PBEsol on HSE06 geometries predicts that the complex formed by F replacing O and an interstitial F atom in baddeleyite (ZrO2) (charge +1, spin 1/2, on the O site with 3 Zr at a mean 2.09 Å, about C1 symmetry, nucleus: Zr with 7 O at 2.05 to 2.27 Å, 3.53 Å from the atom with the most spin) has a quadrupole coupling eQVzz/h of ⁹¹Zr of -19.3 MHz and a net spin on the atom (in its Voronoi cell) of -0.001 electrons.